First-principles data

| Formula | Case | Theory | Remark | Result |
|---|---|---|---|---|
| Si(111) with one H on each top Si atom | etch step (*Si)SiF3 + HF(g) → *SiH + SiF4(g) (HF breaking the last Si-Si back bond; once the site has reacted with 2 HF), 1.15 nm^2 surface supercell | ωB97M-V//r²SCAN+rVV10 | not checked against measurements | E_ads of the reactant prior to reaction (more negative = stronger binding) -0.23 eV; overall reaction energy, separated reactants to separated products -1.70 eV; ΔE from separated reactants to adsorbed products, prior to desorption -2.00 eV; energy change on desorption of the gaseous product 0.31 eV |
| H-precovered 4H-SiC(000-1) surface with bilayer steps, bare only where the reaction needs open sites | reaction CH3* + H* → CH2* + H2(g) (elimination from an adsorbed fragment; the group's H leaves with the other site's H, and its C atom bonds to that site) at two neighbouring atoms of a step's edge (Si-CH3 and Si-H), periodic surface cell, 2.62 nm² | transition-state theory on HSE06-D3(BJ)//r²SCAN+rVV10 | not checked against measurements | decadic logarithm of the kinetic constant for passing over the barrier, k in s⁻¹, at 1100 °C -0.4; decadic logarithm of the kinetic constant for passing over the barrier, k in s⁻¹, at 1350 °C 1.8; decadic logarithm of the kinetic constant for passing over the barrier, k in s⁻¹, at 1600 °C 3.5 |